Simulation summary

| formula | space group | system | theory | remark | result |
|---|---|---|---|---|---|
| Mn₂CoSn | F-43m | - | r2SCAN+rVV10 | doubtful: the run may have ended in a false, metastable or unconverged electronic or spin state | electronic density of states near the Fermi level (within about 0.4 eV) 0.407 states/eV per atom; spin polarization near the Fermi level -13.01 %; highest spin moment of any atom 3.921 μB |
| ZnSnPAs | I212121 | - | r2SCAN | - | enthalpy of formation -0.3 eV atom⁻¹ |
| ScMn2Ga4 | I4/mmm | (101) surface, 11.9 Å film | MACE-MPA-0 (machine-learned potential) | - | surface energy σ 1.2 J/m² |
| V₂Al₃ | C2/m | neutral missing Al atom (14-fold site), 30-atom host supercell | HISS | - | electronic density of states near the Fermi level (within about 0.4 eV) 0.317 states/eV per atom |
| Ta₃TiC₄ | - | slab cut parallel to the (11-20) plane, t_film ≈ 8 Å, surface ∥ parent {110}_cubic, outermost Ta → W | PBEsol | - | calculated band-gap energy 0.0 eV |
| Ag₂RhBr₆ | P-31m | neutral missing Br atom, 27-atom host supercell | OFR2 | - | electronic density of states near the Fermi level (within about 0.4 eV) 0.716 states/eV per atom |
| CsNaSe | P4/nmm | neutral interstitial H, 24-atom simulation cell, with respect to the elemental phases | HSE06 | doubtful: it includes the strain energy of another functional's geometry | formation enthalpy 1.8 eV |
| CdZn₅S₄Te₂ | P3m1 | Te-site Se (site 1 of 2), 1 out of 8 | r2SCAN+rVV10 | - | calculated largest eigenvalue gap in the neighborhood of the Fermi level 0.703 eV; calculated electronic gap between occupied and empty levels 0.703 eV |
| CaSb₂F₁₂ | C2 | isolated sheet, 2-layer stack | HSEsol | - | CBM depth below vacuum 5.2 eV |
| MgCdZnS3 | Imm2 | - | PET-OMat-S (machine-learned potential) | - | cell volume per atom 23 Å^3/atom |
| (110) Ru₂NiAl₂ surface | I4mm | slab thickness = 4.2 Å | PET-OMat-S (machine-learned potential) | - | surface energy σ 1.9 J/m² |
| SrAgZnSi2 | I-4m2 | (100) surface, 4.3 Å film | r2SCAN+D3(BJ) | - | surface energy σ 1.2 J/m² |